Calculated properties

DFT-PBEsol gives ordered Sr$_{1.5}$Ca$_{0.5}$Zn (P4mm) a DOS within ~0.2 eV of E$_{F}$ of 0.819 states/eV per atom, a polycrystalline shear modulus in the Voigt-Reuss-Hill approximation of 14.71 GPa, a Hill-averaged Young's modulus of 35.93 GPa, an elastic stiffness c11 of 44.96 GPa, an elastic stiffness c12 of 8.82 GPa and an elastic stiffness c13 of 13.56 GPa.